Simulation summary

Within vdW-DF3-opt1, a neutral O interstitial defect in Sc5As4Se (Immm) (simulation box of 30 atoms) is found to have an electronic density of states near the Fermi level (within about 0.4 eV) of 0.170 states/eV per atom.
PdNiGe2 (P21/m) was studied in vdW-DF-cx, where its electronic density of states near the Fermi level (within about 0.4 eV) equals 0.330 states/eV per atom.
A neutral H interstitial in La2PdGe2 (C2/m) (30-atom cell) was studied in r2SCAN+SOC, where its electronic density of states near the Fermi level (within about 0.4 eV) equals 0.491 states/eV per atom.
A S-on-O substitution in nickel rhodite (I41/amd) (1/16 substitution) was studied in HSE06, where its electronic density of states near the Fermi level (within about 0.4 eV) equals 0.000 states/eV per atom, its total magnetic moment per cell equals 8 μ_B and its maximum spin magnetic moment on a single atom equals 1.710 μ_B.
Within HISS, La substituting for Ca in Ca2CuO3 (Immm) (1 in 10) (remark: doubtful: this method may have relaxed the cell to another structure than the given one) is found to have an electronic density of states near the Fermi level (within about 0.4 eV) of 0.101 states/eV per atom.
An Ag-on-Mg substitution in PdYMg (P-62m) (1/9 substitution) was studied in HSE06, where its electronic density of states near the Fermi level (within about 0.4 eV) equals 0.609 states/eV per atom.
Within TM, a Te-on-Ta substitution (site 2 of 2) in 6R-tantalum(IV) sulfide (R3m) (1/8 substitution) is found to have an electronic density of states near the Fermi level (within about 0.4 eV) of 0.436 states/eV per atom.
Within HISS, an O-on-N substitution (site 2 of 4) in NbTi4Zr2N7 (R-3m) (4.76% O-doped) is found to have an electronic density of states near the Fermi level (within about 0.4 eV) of 0.265 states/eV per atom.